Computed values

Within HSE06 on r2SCAN geometries, an In atom (bonded to 5 O at 2.03 to 2.28 Å) in low-density a-InGaZnO4 model with ρ = 5.24 g·cm⁻³ (defect-free quenched configuration #6) (remark: such values missed their lab check, which had only other elements; a learned potential made the glass) is found to have a ¹¹⁵In nuclear quadrupole coupling constant (C_Q) of -409 MHz.